Q: What does r2SCAN+rVV10 give for bis(dimethylamino)dimethylsilane adsorbed on amorphous SiO2 film surface with an areal OH density of 4.1/nm² (slab cell with a surface area of 1.45 nm²) (remark: one patch of a glass that a learned potential made; the slab has a lower form)?
A: The shortest distance from the molecule's N to the surface's H is 1.60 Å and the net Bader charge of the adsorbed molecule is 0.17 e.

Task: estimate the r2SCAN+rVV10 result for tetrakis(ethylmethylamido)hafnium adsorbed on a full inhibitor layer of bis(dimethylamino)dimethylsilane (bound by SiMe2(NMe2)2 + H* → SiC4H12N* + C2H7N; 1.7 per nm²), less one molecule per cell, on amorphous HfO2 film surface with an areal OH density of 6.7/nm² (slab cell with a surface area of 1.19 nm²) (remark: crowded by its periodic images; one patch of a glass that a learned potential made).
Answer: shortest distance from the molecule's N to the surface's H 1.74 Å, height of the precursor's Hf above the undisturbed layer's top heavy atom -1.1 Å and net Bader charge of the adsorbed molecule 0.08 e

Q: What does r2SCAN+rVV10 give for tetrakis(dimethylamido)hafnium adsorbed on NH-covered TiN(111) with one group on every site that the next nitrogen layer would occupy (slab cell with a surface area of 0.93 nm²)?
A: The shortest distance from the molecule's N to the surface's H is 2.44 Å and the net Bader charge of the adsorbed molecule is 0.02 e.